r2SCAN+rVV10 run on one Ag atom on suspended single-layer 1T-TiS₂ with a closest-spaced pair of V_S, one per face, transition state for permeation through the layer finished: vertical distance from the sheet midplane = 0.00 angstrom, Bader partial charge of silver = 0.24 e, minimum Ag–S distance = 2.49 angstrom, minimum Ag–Ti distance = 2.61 angstrom, sheet deformation energy = 0.98 eV
r2SCAN ΔSCF on HSE06 geometries run on a-Y₂O₃-coated a-SiO₂, O atom (bonded to 2 Si at 1.62 to 1.64 Å with an angle of 130°; 5.7 Å into the amorphous SiO2 from the interface) in a stack (remark: atoms' shifts narrowly missed their lab check; one small model of the interface; includes this model's interface dipole) finished: O 1s binding energy shift relative to the average inside the amorphous Y₂O₃ = 3.37 eV
ωB97X-D3(BJ) run on transition state of the gas-phase ligand exchange Ru(C2H5)Cp(CO)2 + AlH3 → RuHCp(CO)2 + AlH2(C2H5), reaction path with 2S+1 = 1 finished: Al···C separation in the nascent bond = 2.09 angstrom, Mayer bond order of the forming Al-C bond = 0.74
DFT-r2SCAN run on amorphous 2:1:3 indium-gallium-zinc oxide, O atom (bonded to 1 Ga and 2 Zn at 1.84 to 2.09 Å), quenched, defect-free, sample ID 2 (remark: such values missed their lab check; a learned potential made the glass) finished: oxygen-17 quadrupolar coupling C_Q = -3.46 MHz, quadrupole asymmetry parameter η = 0.47